Computed values

| formula | space group | system | method | remark | result |
|---|---|---|---|---|---|
| Pt3Pd3W2 | C222, #21 | - | DFT-PBEsol | - | bulk modulus 291 GPa |
| AuPdHf | I4mm, #107 | - | PBEsol+SOC | - | density of states within about 0.2 eV of the Fermi level 0.366 states/eV per atom |
| BiCuO2 | P2_1/m, #11 | -0.75% biaxial strain in the (001) plane | DFT-PBEsol | doubtful | mean electronic relative permittivity 7.438; long-wavelength refractive index (mean over directions) 2.727 |
| CoPSe | P2_1/c, #14 | +2.4% biaxial strain in the (100) plane, other dimensions held | HSEsol | - | theoretical band gap 0.76 eV |